Within r2SCAN meta-GGA, Mn4Sr3NaO12 (space group P-3m1) is found to have a maximum local magnetic moment of 2.30 Bohr magnetons, a magnetisation μ0M of 0.00 T, a magnitude of the spin polarization at the Fermi level of 0.00 % and a lowest energy among non-FM spin configurations, referenced to FM of -92 meV per magnetic atom.
GaFe3La2Ba4O12F2 (space group Pmma) was studied in r2SCAN+U (remark: the magnetic order is undecided), where its magnetization M equals 0.00 μ_B/atom.
PtAg2 (space group Cmcm) was studied in r2SCAN+rVV10, where its crystal density equals 14.01 g/cm3, its E_hull (compound itself excluded from the hull) equals 58 meV/atom and its total density of states (TDOS) at EF equals 0.27 per eV per atom.
Experimentally, MgAl2O4 (spinel, Fd-3m) has a mean surface energy of 1.8 J/m² (surface enthalpy, average over faces, derived indirectly, oxide melt solution calorimetry). The (001) surface of MgAl2O4 (space group I41/amd) was studied in r2SCAN meta-GGA, where its surface formation energy equals 1.61 J m⁻².
Within r2SCAN meta-GGA, hexagonal Y2O2S (space group P-3m1) is found to have an average volume per atom of 16.4 Å^3/atom.
Within r2SCAN+rVV10, GeNb2Te4 (space group P21/c) is found to have a K0 of 39 GPa.
Within r2SCAN meta-GGA, NiCu3O6 (space group P-3m1) is found to have a formation energy of -0.63 eV per atom.
Within r2SCAN+rVV10, SnGa2ZnRu4(1 1 1) surface (space group P4/mmm) is found to have a vacuum work function of 4.43 eV.
In3Pt2(01-11) surface (space group P3m1) was studied in r2SCAN meta-GGA, where its surface formation energy equals 0.94 J m⁻².
Within HSE06 hybrid DFT, Mo8RuMg23O48 (space group R3) is found to have a calculated E_gap of 2.52 eV.
Sb substituting for Te in wurtzite BeTe (space group P63mc) was studied in r2SCAN+rVV10, against HSE06's band edges, where its acceptor ionization energy ΔEA from the valence band edge equals 0.27 eV, its energy separation between the deepest defect level and the nearest band edge equals 0.27 eV, its acceptor-related emission peak energy equals 2.49 eV and its classical energy barrier to non-radiative capture at the defect equals 11.27 eV.
Within HSE06 hybrid DFT, KTaMoO6 (space group Pnma) is found to have a formation energy of -2.41 eV per atom.
Experiment gives AlLiO2 (R-3m) a density of 3.4 g/cm³ (α, theoretical density). layered α-AlLiO2 was studied in r2SCAN meta-GGA, where its crystal density equals 3.42 g/cm3, its E_hull (compound itself excluded from the hull) equals -82 meV/atom and its cohesive energy equals 5.68 eV per atom.
Zr6Bi2O15 (space group P-1) was studied in r2SCAN meta-GGA, where its average volume per atom equals 13.1 Å^3/atom.
MoAg2O4 (space group Fd-3m) was studied in r2SCAN+U+rVV10, with faces that a learned potential relaxed and DFT didn't, where its nanoparticle formation energy ΔEf at a size of 5 nm, using slab models relaxed only with a machine-learned interatomic potential equals -1.148 eV per atom.
Experimentally, Nb (Im-3m) has a density of 8.57 g/cm³ (bc cubic, 293 K) and a cohesive energy of 173 kcal/mol (heat of atomisation). bcc Nb was studied in r2SCAN meta-GGA, where its crystal density equals 8.56 g/cm3, its cohesive energy equals 6.43 eV per atom and its total density of states (TDOS) at EF equals 1.419 per eV per atom.
PaLuO4 (space group P4/mmm) was studied in HSE06 hybrid DFT, where its calculated smallest direct band-gap energy Eg,dir equals 4.25 eV and its crystal density equals 10.44 g/cm3.
Y8AgIn7O24 (space group P-1) was studied in r2SCANh, where its average volume per atom equals 12.9 Å^3/atom.
GeSi3C4(1 1 6) surface (space group I-42m) was studied in r2SCAN+rVV10 (remark: may be polar), where its surface formation energy equals 3.58 J m⁻².
Within DFT (PBEsol), MnZnN2 (space group P3m1) (compare: mixture) is found to have a PBEsol equilibrium volume of 9.69 Å^3/atom, an E_f (PBEsol) of -0.122 eV per atom and a highest PBEsol on-site magnetic moment of 2.41 Bohr magnetons.
Within r2SCAN+rVV10, V4Sr7O17 (space group R-3m) is found to have a magnetization M of 0.00 μ_B/atom.
Within rev-vdW-DF2, Al3GaN4 (space group P63mc) is found to have an average volume per atom of 10.8 Å^3/atom.
Within r2SCAN+rVV10, Ag2CsI3 (space group Pnma) is found to have a K0 of 14 GPa.
Within r2SCANh, Cu15RhB16Se16S16 (space group P1) is found to have a formation energy of -0.33 eV per atom.
Within r2SCAN+rVV10, CsCa4Hg2TlC16 (space group P-3m1) is found to have an average volume per atom of 16.2 Å^3/atom.
InScSe3 (space group R3m) was studied in r2SCAN+rVV10, where its magnetization M equals 0.00 μ_B/atom.
Within r2SCAN meta-GGA, Ag5Os4Re5Hf12 (space group Cmmm) is found to have an average volume per atom of 17.7 Å^3/atom.
Within r2SCAN+rVV10, NaLi2Sb (space group Fm-3m) is found to have a magnetization M of 0.00 μ_B/atom.
Within r2SCAN meta-GGA, the (100) surface of Eu3GaO (space group P4/mbm) is found to have a surface formation energy of 0.65 J m⁻².
Bi2TlNi(1 0 3) surface (space group Pnma) (no spin) was studied in r2SCAN meta-GGA, where its vacuum work function equals 3.78 eV.
Within r2SCAN meta-GGA, MoVTiN3(12-32) surface (space group R3) is found to have a surface formation energy of 3.14 J m⁻².
The (100) surface of Li3Ti3Ta5Ir8Si8 (space group Amm2) was studied in r2SCAN meta-GGA, where its vacuum work function equals 4.11 eV.